Computed values

compound & symmetry & system & method & result \\
\hline
BN & F-43m & Cu on B's site & r2SCAN & d$_{min}$(Cu–N), q = 0 1.78 Å; Cu off-site displacement, q = 0 0.07 Å \\
monoclinic YAl$_{3}$N$_{4}$ & Cm & Y-site Cu, chemically ordered alloy & HSE06 & d$_{min}$(Cu–N), q = +4 1.85 Å; Cu off-site displacement, q = +4 1.08 Å; d$_{min}$(Cu–N), q = +2 1.91 Å; Cu off-site displacement, q = +2 0.55 Å; d$_{min}$(Cu–N), q = 0 1.94 Å; Cu off-site displacement, q = 0 0.06 Å \\